Simulation summary

## SrHf3As4 in P6_3/mmc, Zr-for-Hf substitution (Zr_Hf) (site 2 of 2), 1 in 18
DFT (r2SCAN) results
lattice constant a: 3.909 Å
lattice constant c: 26.55 Å
mean distance from the doped site to its 6 nearest neighbours: 2.741 Å
change in volume per atom: 0.131 %

## ZrRh8Sb2 in Immm
vdW-DF-cx results
density of states within about 0.4 eV of the Fermi level: 0.823 states/eV per atom

## InSb5Se4Te5 in Cm
TASK results
hole mass (harmonic mean over directions): 0.390 m_e

## Ca6Pd2Ge in P-62m
MACE-MPA-0 (machine-learned potential) results
formation energy: -0.53 eV/atom

## BaFe2Al9 in P6/mmm, Pt-for-Fe substitution (Pt_Fe), 1 in 4
hybrid DFT (HSE06) results
substitution energy: -3.57 eV

## Hf2ZrW3N6 in P3
BEEF-vdW results
formation energy: -0.93 eV/atom

## Sr2P in Fd-3m, (001) surface, 6.2 Å film
optB88-vdW results
work function: 2.69 eV

## KTaO3 in Pm-3m, neutral H interstitial (H_i), 40-atom cell, from the pure elements
hybrid DFT (HSE06) results
remark: doubtful: it includes the strain energy of another functional's geometry
formation energy: 1.54 eV

## Ta2WAl in P4/mmm
DFT (PBEsol) results
volume: 16.5 Å³/atom

## Cs2TiF4Cl2(010) surface in C2/m, 6.9 Å film
HISS+SOC results
ionization energy: 8.56 eV

## Sr2NiF6 in P-3m1
PET-OMat-S (machine-learned potential) results
shear modulus (Hill average): 32.19 GPa
Young's modulus (Hill average): 84.96 GPa
elastic constant C11: 119.2 GPa
elastic constant C12: 47.40 GPa
elastic constant C13: 61.90 GPa
elastic constant C33: 128.2 GPa

## VPt8 in I4/mmm
DFT (PBEsol) results
lattice constant a: 8.279 Å
lattice constant c: 3.864 Å

## HgZn4S2Te3 in R3m
DFT-LDA results
remark: doubtful: it includes the strain energy of another functional's geometry
formation energy: -0.35 eV/atom

## YIrZn(100) surface in Cmcm, 8.3 Å film
DFT-LDA results
density of states within about 0.2 eV of the Fermi level: 0.392 states/eV per atom

## BaLaAu4(100) surface in I-4m2, 4.2 Å film
DFT (PBEsol) results
work function: 3.32 eV

## La2Zn2CdGa2 in C2/m
DFT (r2SCAN) results
density: 6.965 g/cm³
mean distance to the nearest neighbour: 2.776 Å
lattice constant a: 10.83 Å
lattice constant b: 4.547 Å
lattice constant c: 6.799 Å
β of the conventional cell: 109.8 °

## NiCu in P6_3/mmc, neutral Cu vacancy (V_Cu), 36-atom cell
DFT (r2SCAN) results
density of states within about 0.4 eV of the Fermi level: 1.171 states/eV per atom

## NdCo2B2 in I4/mmm, (100) surface, 3.5 Å film
PBEsol+DMFT results
largest lasting moment of a d shell in the paramagnet: 0.566 μB
largest instantaneous moment of a d shell: 1.526 μB
mass enhancement of the quasiparticles: 1.905

## ScGe2TaO8 in I-4, W-for-Ta substitution (W_Ta), 1 in 4
SOGGA results
net spin moment of the cell: 0.998 μB
largest spin moment on one atom: 0.739 μB

## Pd6SiSb2(10-10) surface in P-62m, 18.1 Å film
hybrid DFT (HSE06) results
remark: doubtful: it includes the strain energy of another functional's geometry
surface energy: 0.81 J/m2

## K2NaIrH6 in Fm-3m, Ti-for-Ir substitution (Ti_Ir), 1 in 4
DD-PBE0 results
computed gap between filled and empty levels: 4.364 eV
net spin moment of the cell: 1 μB
largest spin moment on one atom: 0.868 μB

## Li3Lu3Se5S in Cm
DFT (r2SCAN) results
transverse speed of sound in a polycrystal: 2.215 km/s
elastic Debye temperature: 262.0 K

## TiVMo6 in P4/mmm, Nb-for-vanadium substitution (Nb_V), 1 in 4
r2SCAN+SOC results
density of states within about 0.4 eV of the Fermi level: 0.623 states/eV per atom

## Co2Ni2Cu3(10-11) surface in R-3m, 8.5 Å film
DFT (r2SCAN) results
net magnetic moment: 0.76 μB/atom